Simulation summary

Q: What does DFT-r2SCAN give for a Hg-on-Al substitution (5-fold site) in Ag1 Al3 Au4 Ca2 (C222, orthorhombic) (1/9 substitution)?
A: The electronic DOS in a window of about ±0.4 eV centered on the Fermi energy is 0.395 states/eV per atom.

Q: What does MGGAC give for the (11-20) facet of delafossite ScAgO2 (R-3m, rhombohedral) (t_film = 4.8 Å)?
A: The calculated lowest direct bandgap is 2.809 eV.

Task: estimate the vdW-DF3-opt1 result for the (100) surface of HfCuGe2 (P4/nmm) (5.6 Å film) (remark: doubtful: it includes the strain energy of another functional's geometry).
Answer: γ_surf 1.95 J/m²

Q: What does DFT-PBEsol give for Cr3 W1 (Fm-3m, cubic)?
A: The V/N is 12.4 Å3/atom.

Q: What does TM give for CaZnSbH (R-3m)?
A: The CBM effective mass is 0.52 m_0.

Task: estimate the HSE12s result for a thin film exposing the (010) face of Cd1 Mg5 S6 (film thickness ~11 Å, {110}-oriented with respect to the parent cubic axes, Se in place of the outermost S).
Answer: E_vac − E_CBM 3.44 eV

Task: estimate the r²SCAN+D3(BJ) result for an Au-on-Ag substitution in Ag2 In1 Mg1 (Fm-3m, cubic) (1/16 substitution) (remark: doubtful: it includes the strain energy of another functional's geometry).
Answer: energy of substitution -0.56 eV

Task: estimate the HSE03 result for the (010) surface of Ba2GeO2Te2 (P21/m) (12.8 Å film).
Answer: valence band maximum below the vacuum level 5.39 eV

Task: estimate the DFT-HSE06 result for a thin film exposing the (100) face of Ba1 Bi1 Cd1 F1 (thickness ≈ 9 Å, indices referred to the ordered cell).
Answer: calculated lowest direct bandgap 0.976 eV

Task: estimate the r²SCAN+SOC result for a neutral missing N atom in N2 O1 Zr8 (C2/m, monoclinic) (33-atom cell, chemical potentials of the pure elements) (remark: doubtful: it includes the strain energy of another functional's geometry).
Answer: energy of formation 4.50 eV

Task: estimate the DFT-HSE06 result for Hf2ZrIr9 (P4/mmm).
Answer: formation energy -0.92 eV/atom

Q: What does DFT-r2SCAN give for Bi2 S9 Si3 (P63/m, hexagonal)?
A: The formation energy is -0.53 eV/atom.

Task: estimate the rev-vdW-DF2 result for a neutral native La interstitial in Ge2 La2 Mg1 (P4/mbm, tetragonal) (30-atom cell, chemical potentials of the pure elements) (remark: doubtful: it includes the strain energy of another functional's geometry).
Answer: energy of formation 2.17 eV

Task: estimate the PET-OMat-S (machine-learned potential) result for B1 Nb1 V1 (I4/mmm, tetragonal) (remark: without LO-TO splitting).
Answer: ω_max(Γ) 521 cm^-1

Task: estimate the PET-OMat-S (machine-learned potential) result for a neutral Mg interstitial in Mg3Zn4S5Se2 (R3m) (42-atom cell, from the pure elements).
Answer: energy of formation 1.51 eV

In the lab, undoped CdSiAs2 (chalcopyrite, I-42d) shows a band gap of 1.55 eV (at Γ).
Q: What does DFT-HSE06 give for a Ru-on-Cd substitution in chalcopyrite CdSiAs2 (I-42d, tetragonal) (1/10 substitution)?
A: The calculated largest energy gap near the Fermi level is 0.801 eV, the calculated energy separation between the highest filled and lowest empty states is 0.801 eV, the net spin magnetisation per cell is 2 μ_B and the largest single-site spin moment (m_max) is 1.290 μ_B.